| compound | system | method | remark | result |
|---|---|---|---|---|
| amorphous Ga-Zn oxide (Ga:Zn = 5:1) | Ga atom (with a share of the trapped electrons; neighbours O at 1.86, 1.93 and 1.93 Å; nearest metal Ga at 2.46 Å; 1.7 Å from the defect) at an O vacancy with one H 2.1 Å away (charge -1; as H on metal; the missing O was bonded to 3 Ga; the metals nearest to the vacant site are Ga at 1.5 Å, Ga at 1.7 Å, Ga at 2.5 Å, Ga at 3.5 Å and Zn at 3.5 Å) | LAK ΔSCF on r2SCAN geometries | not checked against measurements; a learned potential made the glass; metals trap two of the electrons; without the cell's charged background, about 0.2 eV higher per unit of positive charge | Ga 2p core-level binding energy shift relative to the Ga average in the defect-free film -0.72 eV |
| non-crystalline Ga-Zn oxide of metal composition Ga:Zn = 1:2 | Ga atom (with a share of the trapped electrons; neighbours O at 1.84, 1.89 and 1.96 Å; nearest metal Zn at 2.52 Å; 1.59 Å from the defect) at an O vacancy holding one H (charge -1; as H on metal; the missing O was bonded to 1 Ga and 2 Zn; nearest metals Zn at 1.4 Å, Ga at 1.6 Å, Zn at 2.3 Å, Zn at 3.2 Å and Zn at 3.3 Å) | LAK ΔSCF on r2SCAN geometries | not checked against measurements; a learned potential made the glass; metals trap two of the electrons, and in HSE06 such forms are almost never as stable as charge +1; without the cell's charged background, about 0.2 eV higher per unit of positive charge | Ga 2p core-level binding energy shift relative to the Ga average in the defect-free film -1.01 eV |
| Al2O3 on (0001)-oriented GaN | Ga atom (bonded to 2 O at 1.84 to 1.97 Å and 2 N at 1.94 to 1.95 Å; 2.1 Å from the defect's centre; 0.3 Å into the GaN from the interface at the Ga face (0001) of GaN) at interstitial H (charge +1; 1.3 Å into the GaN from the interface at the Ga face (0001) of GaN) in a stack | r2SCAN ΔSCF on HSE06 geometries | atoms' shifts narrowly missed their lab check; one small model of the interface; the glass has partly ordered | change in the same atom's Ga 2p binding energy on introducing the defect 0.97 eV |
| amorphous Ga-Zn oxide (Ga:Zn = 1:5) | Ga atom (with a share of the trapped electrons; neighbours O at 1.84, 1.86 and 1.95 Å; nearest metal Ga at 2.41 Å; 2.73 Å from the defect) at interstitial H (charge -1; as a hydroxyl; nearest metals Ga at 2.3 Å, Zn at 2.6 Å, Zn at 2.7 Å, Ga at 2.7 Å and Ga at 3.4 Å) | HSE06 ΔSCF on r2SCAN geometries | not checked against measurements; a learned potential made the glass; metals trap two of the electrons, and in HSE06 such forms are almost never as stable as charge +1; without the cell's charged background, about 0.2 eV higher per unit of positive charge | Ga 2p core-level binding energy shift relative to the Ga average in the defect-free film -0.73 eV |
| In-Ga-Zn oxide (amorphous, 1:4:1 metal atomic ratio) | Ga atom (with a share of the trapped electrons; neighbours O at 1.88, 1.90 and 1.91 Å; nearest metal Ga at 2.44 Å; 2.62 Å from the defect) at an O vacancy holding one H (charge -1; as H on metal; the missing O was bonded to 1 In, 2 Ga and 1 Zn; nearest metals Ga at 1.7 Å, Zn at 2.1 Å, In at 2.3 Å, Ga at 2.6 Å and Ga at 3.4 Å) | HSE06 ΔSCF on r2SCAN geometries | not checked against measurements; a learned potential made the glass; metals trap two of the electrons, and in HSE06 such forms are almost never as stable as charge +1; includes a lasting rearrangement of the glass; without the cell's charged background, about 0.2 eV higher per unit of positive charge | Ga 2p core-level binding energy shift relative to the Ga average in the defect-free film -0.35 eV |
| non-crystalline In-Ga oxide of metal composition In:Ga = 1:5 | Ga atom (neighbours O at 1.86, 1.92, 1.93 and 2.15 Å; H at 1.54 Å; nearest metal Ga at 3.04 Å; 1.54 Å from the defect) at interstitial H (charge -1; as H on metal; nearest metals Ga at 1.5 Å, Ga at 2.3 Å, Ga at 2.9 Å, Ga at 3.3 Å and In at 3.4 Å) | r2SCAN ΔSCF | not checked against measurements; a learned potential made the glass; usually not the lowest form at this charge; without the cell's charged background, about 0.2 eV higher per unit of positive charge | Ga 2p core-level binding energy shift relative to the Ga average in the defect-free film -0.45 eV |